{"formula": "B2 Re5 W1", "sg": "Amm2, #38", "xc": "r2SCAN", "G-modulus [GPa]": 179, "E-modulus [GPa]": 465}
{"formula": "TiVMn", "sg": "P4mm", "xc": "r2SCAN", "ΔHf [eV/atom]": -0.09}